Simulation summary

CeSF in P4/nmm
functional: r²SCAN
electron band mass: 0.40 m0

LiTl2Cr3F12 in C2
functional: r2SCAN+U
electron band mass: 8.80 m0

NaBa2ReN4 in P21/m
functional: r²SCAN
electron band mass: 0.86 m0

GaBF4 in Pnma
functional: r²SCAN
electron band mass: 0.93 m0

Na3MoO3N in Pmn21
functional: r²SCAN
electron band mass: 2.50 m0

Rb3K3PuBr8 in R-3m
functional: r2SCAN+rVV10
electron band mass: 0.39 m0

Na3Ba3Sb2As in P-62m
functional: r2SCAN+rVV10
electron band mass: 0.35 m0

BaAl2(CO3)2(OH)4·3H2O in P-1
functional: r2SCAN+rVV10
electron band mass: 0.70 m0

LaV2O6(IO3) in Pbcm
functional: r²SCAN
electron band mass: 5.30 m0

CsBiGeI6 in P312
functional: r2SCAN+rVV10
electron band mass: 2.00 m0

FrPb2Cl5 in I4/mcm
functional: r2SCAN+rVV10
electron band mass: 0.79 m0

CuAlS2 (copper aluminium disulphide) in P-4m2
functional: r²SCAN
electron band mass: 0.27 m0
lab value: CuAlS2 (I-42d): electron mass = 0.12 m_e (single crystal, exciton reflectivity analysis)